r²SCAN+rVV10 gives an N atom (in C8H23N4Zr; bonded to 2 C and Zr, and to W of the surface; one of 2 alike) of reacted Zr(NMe2)4 (split into C8H23N4Zr (on W) and H (on W)) on clean (110) surface of tungsten (surface coverage 0.88 nm⁻²) (remark: other products may be lower) a N–C bond length of 1.47 Å, a N–Zr bond length of 2.20 Å, a d(N–W_surf) of 2.28 Å and a perpendicular height above the outermost heavy atom of the adsorbate-free substrate of 2.4 Å.
r²SCAN+rVV10 predicts that an N atom (in C2H6N; bonded to 2 C, and to 2 Zn of the surface) of the adsorbed product of the step SiMe3(NMe2) → SiMe3* + NMe2* on clean (10-10) surface of wurtzite ZnO (surface coverage 0.75 nm⁻²) (remark: the product may have lower forms) has a N–C bond length of 1.47 Å, a d_min(N_ads–Zn_surf) of 2.05 Å, a distance from N to the farthest surface Zn atom bonded to it of 2.07 Å and a perpendicular height above the outermost heavy atom of the adsorbate-free substrate of 1.6 Å.
r²SCAN+rVV10 predicts that an N atom (in C4H12N2Sn; bonded to 2 C and Sn) of the adsorbed product of the step O-Sn(NMe2)3* + H → O-Sn(NMe2)2* + HNMe2 (earlier: Sn(NMe2)4 binds at O-H and loses NMe2 as HNMe2) on (101) face of alpha-cristobalite SiO2 carrying 4.9 hydroxyls per square nanometre as single silanols (surface coverage 0.61 nm⁻²) (remark: the product may have lower forms) has a N–C bond length of 1.44 Å, a N–Sn bond length of 2.14 Å and a perpendicular height above the outermost heavy atom of the adsorbate-free substrate of 2.4 Å.
r²SCAN+rVV10 gives an N atom (in C3H9AlN; bonded to 3 C and Al) of reacted AlH3(NMe3) (split into C3H9AlN (on Ir) and 3 × H (on Ir)) on clean (111) surface of iridium (surface coverage 0.98 nm⁻²) (remark: other products may be lower) a N–C bond length of 1.49 Å, a N–Al bond length of 1.96 Å and a perpendicular height above the outermost heavy atom of the adsorbate-free substrate of 3.8 Å.